## MoV (space group Pmmn), (100) face, 9.2 Å thin film
DFT-LDA results
remark: doubtful: it includes the strain energy of another functional's geometry
specific surface energy: 3.58 J m-2

## WTa2N3 (space group P-6m2), (11-20) face, 4.4 Å thin film
HSE06 hybrid DFT results
remark: doubtful: it includes the strain energy of another functional's geometry
specific surface energy: 3.07 J m-2

## In3Te (space group Pnma), (001) face, 6.5 Å thin film
BEEF-vdW results
remark: doubtful: it includes the strain energy of another functional's geometry
specific surface energy: 0.22 J m-2

## BaSi2 (space group P6/mmm), (10-11) surface, 17.3 Å film
DFT-LDA results
remark: doubtful: it includes the strain energy of another functional's geometry
specific surface energy: 0.54 J m-2

## MoTi (space group Pmmn), (001) face, 8.9 Å thin film
r2SCAN meta-GGA results
specific surface energy: 2.30 J m-2

## ZnPt4Sc5 (space group P4/mmm), (101) face, 13.0 Å thin film
r2SCAN meta-GGA results
specific surface energy: 1.85 J m-2

## TaYN2O (space group Pmc2_1), (110) face, 9.4 Å thin film
HSEsol results
remark: doubtful: it includes the strain energy of another functional's geometry
specific surface energy: 1.57 J m-2

## Hg2NaRbBr6 (space group R-3), (11-20) face, 10.7 Å thin film
r2SCAN meta-GGA results
remark: doubtful: it includes the strain energy of another functional's geometry
specific surface energy: 0.10 J m-2

## IrPt3 (space group Pm-3m), (311) surface, 11.7 Å film
HSEsol results
remark: doubtful: it includes the strain energy of another functional's geometry
specific surface energy: 2.44 J m-2

## rock-salt GaTe (space group Fm-3m), (001) surface, 17.4 Å film
DFT-LDA results
remark: doubtful: it includes the strain energy of another functional's geometry
specific surface energy: 0.53 J m-2

## GaNiPtRh (space group F-43m), (110) face, 6.3 Å thin film
N12 results
remark: doubtful: it includes the strain energy of another functional's geometry
specific surface energy: 1.78 J m-2

## CoMnCrSi (space group F-43m), (110) face, 5.9 Å thin film
MACE-MPA-0 (machine-learned potential) results
specific surface energy: 2.05 J m-2

## Ir3Nb (space group P6_3/mmc), (10-10) face, 9.6 Å thin film
TM results
remark: doubtful: it includes the strain energy of another functional's geometry
specific surface energy: 3.47 J m-2

## InPd2Sr (space group R-3m), (10-10) face, 8.0 Å thin film
r2SCAN meta-GGA results
specific surface energy: 0.99 J m-2

## CuMg4O5 (space group I4/mmm), (110) face, 8.4 Å thin film
r2SCAN+D4 results
remark: doubtful: it includes the strain energy of another functional's geometry
specific surface energy: 1.10 J m-2

## CoHfSi2 (space group Cmcm), (001) face, 5.8 Å thin film
r2SCAN meta-GGA results
specific surface energy: 1.73 J m-2